{"compound": "GeBrF", "space_group": "#19", "method": "hybrid DFT (HSE06)", "computed bandgap [eV]": 3.94}
{"compound": "Pm3AgSnS7", "space_group": "#173", "method": "hybrid DFT (HSE06)", "remark": "4f levels left out", "computed bandgap [eV]": 2.89}
{"compound": "CsZnPS4", "space_group": "#4", "method": "hybrid DFT (HSE06)", "computed bandgap [eV]": 3.21}
{"compound": "NaSrPt2H6", "space_group": "P4/mmm", "method": "DFT (r2SCAN)", "computed bandgap [eV]": 0.00}
{"compound": "Rb2Pb2O3", "space_group": "I213", "method": "DD-r2SCANH with spin-orbit coupling", "computed bandgap [eV]": 2.54}
{"compound": "WOSCl2", "space_group": "Imm2", "method": "hybrid DFT (HSE06)", "computed bandgap [eV]": 2.86}
{"compound": "MgAl2F8", "space_group": "C222", "method": "hybrid DFT (HSE06)", "computed bandgap [eV]": 9.34}
{"compound": "AgCuThTe3", "space_group": "Cmcm", "method": "hybrid DFT (HSE06)", "computed bandgap [eV]": 0.68}